ZnCdSnO4 (Pmc21) / PBEsol / highest Γ-point phonon frequency of the simulation cell 627.5 1/cm